Computed values

* Co5Ni(10-10) surface (space group P-62m), 14.8 Å film: DFT-PBEsol surface energy γ 3.05 J/m2
* HgSbP (space group P3m1), Ge_Sb defect, 1 in 9: DFT-PBEsol mean density of states in a window of roughly ±0.4 eV centred on EF 0.322 states/eV per atom
* MnNi2Ga3 (space group P4/mmm), (110) surface, 7.7 Å film: DFT-PBEsol E_vac − EF 4.75 eV
* NiAg2Cu4(11-20) surface (space group R3m), 6.6 Å film: WC mean density of states in a window of roughly ±0.2 eV centred on EF 0.501 states/eV per atom, spin polarization near the Fermi level -28.28 %, highest spin moment of any atom 0.505 Bohr magnetons